Simulation summary

| compound | symmetry | theory | remark | net magnetic moment μ [Bohr magnetons per atom] |
|---|---|---|---|---|
| Co2Pt3Cu2 | R3m | GGA-PBEsol | doubtful | 0.07 |
| tetragonal CrPt₂In | P4/mmm, #123 | HSE | - | 0.00 |